DFT results

Calculations on conduction-band electrons in BaLaAuS₃ in Cmcm with r2SCAN + SOC yield a Seebeck coefficient at room temperature and a carrier concentration of 1e+18 cm⁻³ of -531 μV/K, a Seebeck coefficient at room temperature and a carrier concentration of 1e+19 cm⁻³ of -335 μV/K, a Seebeck coefficient at room temperature and a carrier concentration of 1e+20 cm⁻³ of -157 μV/K and a Seebeck coefficient at room temperature and a carrier concentration of 1e+21 cm⁻³ of -45 μV/K.

Calculations on holes in the valence band of SrSb₂ in P2₁/m with HSE06 + SOC yield a Seebeck coefficient at room temperature and a carrier concentration of 1e+18 cm⁻³ of 120 μV/K, a Seebeck coefficient at room temperature and a carrier concentration of 1e+19 cm⁻³ of 135 μV/K, a Seebeck coefficient at room temperature and a carrier concentration of 1e+20 cm⁻³ of 62 μV/K and a Seebeck coefficient at room temperature and a carrier concentration of 1e+21 cm⁻³ of 22 μV/K.

Calculations on electrons in Ba3HfF10 in Cmcm with r2SCAN + SOC (remark: The electrons are so heavy that they may hop rather than move in bands, which the calculation assumes) yield a Seebeck coefficient at room temperature and a carrier concentration of 1e+18 cm⁻³ of -683 μV/K, a Seebeck coefficient at room temperature and a carrier concentration of 1e+19 cm⁻³ of -485 μV/K, a Seebeck coefficient at room temperature and a carrier concentration of 1e+20 cm⁻³ of -288 μV/K and a Seebeck coefficient at room temperature and a carrier concentration of 1e+21 cm⁻³ of -100 μV/K.

With HSE06 + SOC, we obtain for holes in BaTeS2 in Imm2 a Seebeck coefficient at room temperature and a carrier concentration of 1e+18 cm⁻³ of 443 μV/K, a Seebeck coefficient at room temperature and a carrier concentration of 1e+19 cm⁻³ of 250 μV/K, a Seebeck coefficient at room temperature and a carrier concentration of 1e+20 cm⁻³ of 95 μV/K and a Seebeck coefficient at room temperature and a carrier concentration of 1e+21 cm⁻³ of 33 μV/K.

With r2SCAN + SOC, we obtain for conduction-band electrons in Se₂S in C2 a Seebeck coefficient at room temperature and a carrier concentration of 1e+18 cm⁻³ of -478 μV/K, a Seebeck coefficient at room temperature and a carrier concentration of 1e+19 cm⁻³ of -288 μV/K, a Seebeck coefficient at room temperature and a carrier concentration of 1e+20 cm⁻³ of -137 μV/K and a Seebeck coefficient at room temperature and a carrier concentration of 1e+21 cm⁻³ of -58 μV/K.

With r2SCAN + SOC, we obtain for conduction-band electrons in IrAl₃ in P6₃/mmc (remark: The undoped crystal's own electrons and holes change the coefficient by 10 μV/K or more up to 10²¹ per cm³ at 300 K, up to 10²¹ at 600 K and up to 10²¹ at 900 K, and the second set's often at heavier doping and lower temperature too. Those values hang on the overlap, and on giving electrons and holes the same relaxation time. HSE06 gives these bands no gap) a Seebeck coefficient at room temperature and a carrier concentration of 1e+18 cm⁻³ of -4 μV/K, a Seebeck coefficient at room temperature and a carrier concentration of 1e+19 cm⁻³ of -4 μV/K, a Seebeck coefficient at room temperature and a carrier concentration of 1e+20 cm⁻³ of -4 μV/K and a Seebeck coefficient at room temperature and a carrier concentration of 1e+21 cm⁻³ of -3 μV/K.

Calculations on holes in the valence band of monoclinic ZnP₂ with r2SCAN + SOC (remark: The undoped crystal's own electrons and holes change the coefficient by 10 μV/K or more up to 10¹⁸ per cm³ at 900 K, and the second set's often at heavier doping and lower temperature too. Those values hang on the gap, and on giving electrons and holes the same relaxation time. r2SCAN usually makes a gap too narrow. HSE06 gives these bands a gap of 1.45 eV) yield a Seebeck coefficient at room temperature and a carrier concentration of 1e+18 cm⁻³ of 502 μV/K, a Seebeck coefficient at room temperature and a carrier concentration of 1e+19 cm⁻³ of 306 μV/K, a Seebeck coefficient at room temperature and a carrier concentration of 1e+20 cm⁻³ of 124 μV/K and a Seebeck coefficient at room temperature and a carrier concentration of 1e+21 cm⁻³ of 34 μV/K.

With HSE06 + SOC, we obtain for holes in Bi4Se3S3 in Pmc21 a Seebeck coefficient at room temperature and a carrier concentration of 1e+18 cm⁻³ of 509 μV/K, a Seebeck coefficient at room temperature and a carrier concentration of 1e+19 cm⁻³ of 314 μV/K, a Seebeck coefficient at room temperature and a carrier concentration of 1e+20 cm⁻³ of 140 μV/K and a Seebeck coefficient at room temperature and a carrier concentration of 1e+21 cm⁻³ of 41 μV/K.

With HSE06 + SOC, we obtain for conduction-band electrons in Cd₃O₂S in Cc a Seebeck coefficient at room temperature and a carrier concentration of 1e+18 cm⁻³ of -255 μV/K, a Seebeck coefficient at room temperature and a carrier concentration of 1e+19 cm⁻³ of -95 μV/K and a Seebeck coefficient at room temperature and a carrier concentration of 1e+20 cm⁻³ of -26 μV/K.

With r2SCAN + SOC, we obtain for conduction-band electrons in BiS₂ in C2/m (remark: The undoped crystal's own electrons and holes change the coefficient by 10 μV/K or more up to 10¹⁸ per cm³ at 900 K, and the second set's often at heavier doping and lower temperature too. Those values hang on the gap, and on giving electrons and holes the same relaxation time. r2SCAN usually makes a gap too narrow. HSE06 gives these bands a gap of 1.47 eV) a Seebeck coefficient at room temperature and a carrier concentration of 1e+18 cm⁻³ of -518 μV/K, a Seebeck coefficient at room temperature and a carrier concentration of 1e+19 cm⁻³ of -322 μV/K, a Seebeck coefficient at room temperature and a carrier concentration of 1e+20 cm⁻³ of -142 μV/K and a Seebeck coefficient at room temperature and a carrier concentration of 1e+21 cm⁻³ of -27 μV/K.

Calculations on holes in the valence band of K2NiF4-type K₂ZnF₄ with HSE06 + SOC yield a Seebeck coefficient at room temperature and a carrier concentration of 1e+18 cm⁻³ of 590 μV/K, a Seebeck coefficient at room temperature and a carrier concentration of 1e+19 cm⁻³ of 392 μV/K, a Seebeck coefficient at room temperature and a carrier concentration of 1e+20 cm⁻³ of 196 μV/K and a Seebeck coefficient at room temperature and a carrier concentration of 1e+21 cm⁻³ of 77 μV/K.

With r2SCAN + SOC, we obtain for conduction-band electrons in HgCd₇Te₈ in F4̄3m (remark: The undoped crystal's own electrons and holes change the coefficient by 10 μV/K or more up to 10¹⁸ per cm³ at 900 K, and the second set's often at heavier doping and lower temperature too. Those values hang on the gap, and on giving electrons and holes the same relaxation time. r2SCAN usually makes a gap too narrow. HSE06 gives these bands a gap of 1.00 eV) a Seebeck coefficient at room temperature and a carrier concentration of 1e+18 cm⁻³ of -170 μV/K and a Seebeck coefficient at room temperature and a carrier concentration of 1e+19 cm⁻³ of -55 μV/K.

With r2SCAN + SOC, we obtain for conduction-band electrons in ZrAs₂ in Pnma (remark: The undoped crystal's own electrons and holes change the coefficient by 10 μV/K or more up to 10²¹ per cm³ at 300 K, up to 10²¹ at 600 K and up to 10²¹ at 900 K, and the second set's often at heavier doping and lower temperature too. Those values hang on the overlap, and on giving electrons and holes the same relaxation time. r2SCAN can close a real gap. HSE06 gives these bands no gap) a Seebeck coefficient at room temperature and a carrier concentration of 1e+18 cm⁻³ of -14 μV/K, a Seebeck coefficient at room temperature and a carrier concentration of 1e+19 cm⁻³ of -14 μV/K, a Seebeck coefficient at room temperature and a carrier concentration of 1e+20 cm⁻³ of -16 μV/K and a Seebeck coefficient at room temperature and a carrier concentration of 1e+21 cm⁻³ of -16 μV/K.

With HSE06 + SOC, we obtain for holes in the valence band of cubic GeSe a Seebeck coefficient at room temperature and a carrier concentration of 1e+18 cm⁻³ of 213 μV/K, a Seebeck coefficient at room temperature and a carrier concentration of 1e+19 cm⁻³ of 88 μV/K and a Seebeck coefficient at room temperature and a carrier concentration of 1e+20 cm⁻³ of 38 μV/K.

With HSE06 + SOC, we obtain for holes in the valence band of SrCaAs₂ in P6̄2m a Seebeck coefficient at room temperature and a carrier concentration of 1e+18 cm⁻³ of 406 μV/K, a Seebeck coefficient at room temperature and a carrier concentration of 1e+19 cm⁻³ of 216 μV/K, a Seebeck coefficient at room temperature and a carrier concentration of 1e+20 cm⁻³ of 75 μV/K and a Seebeck coefficient at room temperature and a carrier concentration of 1e+21 cm⁻³ of 30 μV/K.

Calculations on holes in the valence band of LaAgMo₂O₈ in I4̄ with r2SCAN + SOC (remark: The holes are so heavy that they may hop rather than move in bands, which the calculation assumes) yield a Seebeck coefficient at room temperature and a carrier concentration of 1e+18 cm⁻³ of 753 μV/K, a Seebeck coefficient at room temperature and a carrier concentration of 1e+19 cm⁻³ of 555 μV/K, a Seebeck coefficient at room temperature and a carrier concentration of 1e+20 cm⁻³ of 357 μV/K and a Seebeck coefficient at room temperature and a carrier concentration of 1e+21 cm⁻³ of 163 μV/K.